First-principles data

formula & system & method & remark & Hf 4f7/2 binding energy shift relative to the substrate peak [eV] \\
\hline
fluorinated monoclinic HfO$_{2}$(001) surface with 7.6 bridging F atoms per nm² & surface Hf atom (bonded to 4 O and 2 F, and to Cl of the adsorbate; 1.0 Å below the adsorbate-free surface's top heavy atom) beside intact adsorbed MoO2Cl2, coverage = 0.95/nm2 & HSE06 ΔSCF on r2SCAN+rVV10 geometries & its lab check passed, but had no case like this; one of several forms of this termination; the surface is metastable, as it has a lower form; partly dissociated, with a bond stretched by over 18%; less sure for a transition metal in a compound & 0.64 \\